{"compound": "bare a-InGaZnO4 surface", "system": "surface In atom (bonded to 3 O, and to N of the adsorbate; 0.7 Å below the adsorbate-free surface's top heavy atom) beside intact adsorbed SiH3(NiPr2), coverage 0.86 × 10¹⁴ cm⁻²", "method": "r2SCAN ΔSCF on r2SCAN+rVV10 geometries", "remark": "its lab check passed, but had no case like this; one small patch, and a learned potential made the glass; partly dissociated, with a bond stretched by over 18%; its calibration, in a metal, may not carry over; at best metastable, as a reacted form is lower; a bond of the surface opens", "binding energy Eb of the indium 3d5/2 level with respect to the vacuum level of the surface without adsorbates (calibrated to one measured line) [eV]": 451.00}